DFT results

Compound & Space group & Case & Functional & Remark & Net magnetic moment [μB/atom] \\
\hline
WVO4 & P-421m & (001) surface, 11.1 Å film & HISS & - & 0.33 \\
CoPt & - & slab model of the (001) surface, about 7 Å thick, with Ni for the outermost Pt & optPBE-vdW & - & 1.20 \\
Co4Pt5Ni & P4/mmm & - & AM05 & - & 1.00 \\
Ti2Co3Al2 & R3m & - & HSE06 hybrid DFT & - & 0.90 \\
Pd3Ni & I4/mmm & - & HSE03 & doubtful: the run may have ended in a false, metastable or unconverged electronic or spin state & 0.49 \\
MgHoSn & I4/mmm & - & r2SCAN meta-GGA & - & 1.32 \\
rhombohedral GdTlSe2 & R-3m, #166 & - & HSE06 hybrid DFT & - & 1.75 \\
monoclinic Ca2Cr3O8(110) surface & C2/m, #12 & 5.1 Å film & PBEsol+SOC & - & 0.46 \\
orthorhombic Fe2CoPtB2(110) surface & Fmm2, #42 & 7.4 Å film & r2SCAN meta-GGA & - & 1.15 \\
cubic MnRuCoSn(110) surface & F-43m, #216 & 8.6 Å film & r2SCAN meta-GGA & - & 1.31 \\
HoFe2B2 & I4/mmm & - & HSE06 hybrid DFT & - & 1.27 \\
Nb4MnFe3 & Im-3m & - & HSE06 hybrid DFT & - & 0.62 \\